Simulation summary

| formula | space group | theory | result |
|---|---|---|---|
| BiScO4 | P2/c | HSE | calculated least direct gap 2.63 eV |
| ZnSc₂N (101̄0) | P6₃/mmc | r²SCAN | work function 2.68 eV |
| In₄GeSb₂Te | I4̄2m | HSE | calculated band gap 0.38 eV |
| rock-salt yttrium monotelluride | - | r2SCAN+rVV10, from the Fermi surface | mean plasma frequency 5.93 eV |